Calculated properties

Q: What does hybrid DFT (HSE06) give for an O atom (bonded to 1 H at 1.00 Å and 2 Si at 1.74 Å; bonded to the added H; 2.6 Å into the amorphous SiO2 from the interface) at interstitial H (charge +1; 3.0 Å into the amorphous SiO2 from the interface) in a stack of SiO2 on Si(110) (remark: one small model of the interface)?
A: The ground-state IAO charge of O is -0.76 e.